compound  case  method  remark  result
amorphous In-Ga-Zn-O (In:Ga:Zn = 1:3:2)  O atom (bonded to 1 Ga and 2 Zn; 3.71 Å from the defect) at interstitial H (charge +1; as a hydroxyl; nearest metals Ga at 2.5 Å, In at 2.6 Å, Zn at 2.7 Å, Ga at 2.9 Å and Ga at 3.3 Å)  DFT-r2SCAN  such values missed their lab check; a learned potential made the glass  NQCC C_Q for ¹⁷O 5.08 MHz; electric field gradient asymmetry parameter 0.28
underdense amorphous InGaZnO4 of density 4.75 g/cm³  O atom (bonded to 1 In, 1 Ga and 1 Zn; to 1 In, 1 Ga and 2 Zn without the defect; 2.94 Å from the defect) at interstitial H (charge -1; as a hydroxyl; nearest metals Ga at 2.4 Å, Zn at 2.6 Å, In at 2.8 Å, Zn at 3.3 Å and Zn at 3.4 Å)  HSE06 on r2SCAN geometries  such values missed their lab check; a learned potential made the glass; metals trap two of the electrons, and in HSE06 such forms are almost never as stable as charge +1; includes a lasting rearrangement of the glass  NQCC C_Q for ¹⁷O 5.03 MHz
amorphous In-Ga-Zn-O (In:Ga:Zn = 2:3:1)  O atom (bonded to 1 In, 2 Ga and 1 Zn; 3.96 Å from the defect) at an O vacancy holding two H (charge +2; as one H on metal and a hydroxyl; the missing O was bonded to 2 In, 1 Ga and 1 Zn; nearest metals Ga at 1.8 Å, In at 2.2 Å, Zn at 2.5 Å, In at 2.5 Å and In at 3.6 Å)  DFT-r2SCAN  such values missed their lab check; a learned potential made the glass  NQCC C_Q for ¹⁷O 3.08 MHz; electric field gradient asymmetry parameter 0.84
amorphous In-Ga-Zn-O (In:Ga:Zn = 4:2:3)  O atom (of a hydroxyl; neighbours Zn at 2.01 Å (which has 4 O), Zn at 2.26 Å (5 O), In at 2.32 Å (6 O); H at 0.970 Å; 0.97 Å from the defect) at interstitial H (charge -1; as a hydroxyl; nearest metals Zn at 2.3 Å, Zn at 2.5 Å, Zn at 2.7 Å, In at 2.7 Å and In at 2.8 Å)  LAK on r2SCAN geometries  such values missed their lab check; a learned potential made the glass; it may ionize in a larger cell; metals trap two of the electrons, and in HSE06 such forms are almost never as stable as charge +1  NQCC C_Q for ¹⁷O -6.71 MHz; electric field gradient asymmetry parameter 0.62
amorphous In-Zn oxide (In:Zn = 2:1)  O atom (neighbours Zn at 1.92 Å (which has 4 O), Zn at 1.97 Å (4 O), Zn at 2.03 Å (4 O), In at 2.22 Å (6 O); 2.7 Å from the defect) at an O vacancy holding two H (charge 0; as two H on metals; the missing O was bonded to 2 In and 2 Zn; nearest metals In at 2.1 Å, Zn at 2.2 Å, Zn at 2.3 Å, In at 2.3 Å and Zn at 3.3 Å)  DFT-r2SCAN  such values missed their lab check; a learned potential made the glass  NQCC C_Q for ¹⁷O -2.76 MHz; electric field gradient asymmetry parameter 0.32
amorphous In-Ga-Zn-O (In:Ga:Zn = 2:1:2)  O atom (bonded to 1 In and 3 Ga; 2.80 Å from the defect) at an O vacancy holding one H (charge -1; as H on metal; the missing O was bonded to 1 In, 1 Ga and 1 Zn; nearest metals Ga at 1.9 Å, Zn at 1.9 Å, In at 2.2 Å, In at 3.5 Å and Ga at 3.5 Å)  LAK on r2SCAN geometries  such values missed their lab check; a learned potential made the glass; it may ionize in a larger cell; metals trap two of the electrons, and in HSE06 such forms are almost never as stable as charge +1  NQCC C_Q for ¹⁷O 1.69 MHz
amorphous In-Ga-Zn oxide (In:Ga:Zn = 3:1:1)  O atom (bonded to 2 In and 2 Zn; 3.10 Å from the defect) at interstitial H (charge -1; as H on metal; nearest metals Zn at 1.6 Å, Zn at 1.7 Å, In at 2.6 Å, In at 2.7 Å and In at 3.5 Å)  HSE06 on r2SCAN geometries  such values missed their lab check; a learned potential made the glass; usually not the lowest form at this charge; includes a lasting rearrangement of the glass  NQCC C_Q for ¹⁷O -1.89 MHz
amorphous In-Ga-Zn-O (In:Ga:Zn = 1:3:6)  O atom (bonded to 1 Ga and 2 Zn at 1.83 to 1.96 Å), sample 2, generated by quenching, no defect introduced  r2SCAN with semicore states  such values missed their lab check; a learned potential made the glass  NQCC C_Q for ¹⁷O 3.59 MHz
amorphous Ga2O3  O atom (bonded to 3 Ga; 3.53 Å from the defect) at an O vacancy (charge +2; the missing O was bonded to 3 Ga; nearest metals Ga at 2.3 Å, Ga at 2.4 Å, Ga at 2.7 Å, Ga at 3.0 Å and Ga at 3.3 Å)  DFT-r2SCAN  such values missed their lab check; a learned potential made the glass  NQCC C_Q for ¹⁷O 6.01 MHz; electric field gradient asymmetry parameter 0.39
amorphous Ga-Zn-O with Ga:Zn = 1:1  O atom (bonded to 1 Ga and 2 Zn; 3.76 Å from the defect) at an O vacancy (charge 0; the missing O was bonded to 1 Ga and 2 Zn; nearest metals Ga at 1.4 Å, Zn at 1.6 Å, Zn at 2.2 Å, Ga at 3.1 Å and Ga at 3.5 Å)  HSE06 on r2SCAN geometries  such values missed their lab check; a learned potential made the glass  NQCC C_Q for ¹⁷O 4.74 MHz
amorphous In-Ga-O with In:Ga = 3:1  O atom (bonded to 3 In; 3.06 Å from the defect) at an O vacancy (charge 0; the missing O was bonded to 1 In and 2 Ga; nearest metals Ga at 1.6 Å, Ga at 1.9 Å, In at 2.0 Å, Ga at 3.2 Å and In at 3.2 Å)  LAK on r2SCAN geometries  such values missed their lab check; a learned potential made the glass  NQCC C_Q for ¹⁷O 5.02 MHz
amorphous Ga-Zn oxide (Ga:Zn = 2:1)  O atom (bonded to 2 Ga and 2 Zn; to 2 Ga and 1 Zn without the defect; 2.82 Å from the defect) at an O vacancy (charge +2; the missing O was bonded to 2 Ga and 2 Zn; nearest metals Ga at 1.8 Å, Zn at 2.3 Å, Zn at 2.6 Å, Ga at 2.6 Å and Zn at 3.0 Å)  HSE06 on r2SCAN geometries  such values missed their lab check; a learned potential made the glass; includes a lasting rearrangement of the glass  NQCC C_Q for ¹⁷O -3.04 MHz
amorphous In-Zn-O with In:Zn = 1:3  O atom (bonded to 2 In and 1 Zn; to 2 In and 2 Zn without the defect; 2.53 Å from the defect) at an O vacancy (charge +2; the missing O was bonded to 2 In and 2 Zn; nearest metals In at 2.2 Å, Zn at 2.5 Å, Zn at 2.5 Å, In at 2.7 Å and In at 3.2 Å)  HSE06 on r2SCAN geometries  such values missed their lab check; a learned potential made the glass  NQCC C_Q for ¹⁷O 4.91 MHz
amorphous In-Ga-O with In:Ga = 1:1  O atom (bonded to 3 Ga; 2.79 Å from the defect) at an O vacancy holding one H (charge +1; as H on metal; the missing O was bonded to 1 In and 2 Ga; nearest metals Ga at 1.8 Å, In at 2.0 Å, Ga at 2.7 Å, Ga at 3.0 Å and In at 3.2 Å)  DFT-r2SCAN  such values missed their lab check; a learned potential made the glass  NQCC C_Q for ¹⁷O 6.07 MHz; electric field gradient asymmetry parameter 0.60
amorphous In-Ga-Zn-O (In:Ga:Zn = 2:2:1)  O atom (bonded to 2 In and 1 Ga at 1.80 to 2.10 Å), sample 2, generated by quenching, no defect introduced  LAK on r2SCAN geometries  such values missed their lab check; a learned potential made the glass  NQCC C_Q for ¹⁷O 4.87 MHz
amorphous In-Ga-Zn oxide (In:Ga:Zn = 10:1:1)  O atom (bonded to 2 In and 1 Ga at 1.83 to 2.15 Å), defect-free, quenched sample 2  DFT-r2SCAN  such values missed their lab check; a learned potential made the glass  NQCC C_Q for ¹⁷O 5.51 MHz; electric field gradient asymmetry parameter 0.67
In2O3 with an amorphous structure  O atom (bonded to 3 In at 2.02 to 2.05 Å), sample 2, generated by quenching, no defect introduced  DFT-r2SCAN  such values missed their lab check; a learned potential made the glass  NQCC C_Q for ¹⁷O 5.52 MHz; electric field gradient asymmetry parameter 0.31
amorphous In-Ga-Zn oxide (In:Ga:Zn = 5:1:3)  O atom (bonded to 2 In and 1 Ga at 1.82 to 2.20 Å), defect-free, quenched sample 2  HSE06 on r2SCAN geometries  such values missed their lab check; a learned potential made the glass; the sign means little, as η is near 1  NQCC C_Q for ¹⁷O -4.75 MHz
amorphous In-Ga-Zn-O (In:Ga:Zn = 2:1:1)  O atom (bonded to 1 In, 1 Ga and 1 Zn; 2.67 Å from the defect) at interstitial H (charge +1; as a hydroxyl; nearest metals In at 2.6 Å, In at 2.8 Å, In at 2.8 Å, In at 3.0 Å and Ga at 3.1 Å)  HSE06 on r2SCAN geometries  such values missed their lab check; a learned potential made the glass  NQCC C_Q for ¹⁷O 5.91 MHz
amorphous Ga-Zn-O with Ga:Zn = 5:1  O atom (bonded to 3 Ga at 1.82 to 1.97 Å), sample 2, generated by quenching, no defect introduced  r2SCAN with semicore states  such values missed their lab check; a learned potential made the glass  NQCC C_Q for ¹⁷O 4.90 MHz
amorphous In-Ga-O with In:Ga = 2:1  O atom (bonded to 2 In and 2 Ga; 3.77 Å from the defect) at interstitial H (charge +1; as a hydroxyl; nearest metals Ga at 2.5 Å, Ga at 2.6 Å, Ga at 2.6 Å, In at 2.8 Å and In at 2.9 Å)  DFT-r2SCAN  such values missed their lab check; a learned potential made the glass  NQCC C_Q for ¹⁷O -1.84 MHz; electric field gradient asymmetry parameter 0.21
amorphous In-Zn-O with In:Zn = 1:1  O atom (bonded to 1 In and 3 Zn at 1.99 to 2.13 Å), sample 3, generated by quenching, no defect introduced  LAK on r2SCAN geometries  such values missed their lab check; a learned potential made the glass  NQCC C_Q for ¹⁷O -2.67 MHz
amorphous In-Ga-Zn oxide (In:Ga:Zn = 3:2:1)  O atom (bonded to 2 In and 1 Zn; 3.55 Å from the defect) at interstitial H (charge -1; as a hydroxyl; nearest metals Ga at 2.4 Å, In at 2.8 Å, In at 2.9 Å, In at 3.1 Å and Ga at 3.1 Å)  HSE06 on r2SCAN geometries  such values missed their lab check; a learned potential made the glass; metals trap two of the electrons, and in HSE06 such forms are almost never as stable as charge +1; includes a lasting rearrangement of the glass  NQCC C_Q for ¹⁷O 4.01 MHz
amorphous In-Ga-Zn-O (In:Ga:Zn = 1:1:2)  O atom (bonded to 1 Ga and 2 Zn; to 1 In, 1 Ga and 2 Zn without the defect; 3.22 Å from the defect) at an O vacancy (charge 0; the missing O was bonded to 3 In and 1 Zn; nearest metals In at 1.8 Å, Zn at 1.8 Å, In at 2.2 Å, In at 2.9 Å and Zn at 3.7 Å)  HSE06 on r2SCAN geometries  such values missed their lab check; a learned potential made the glass  NQCC C_Q for ¹⁷O 3.42 MHz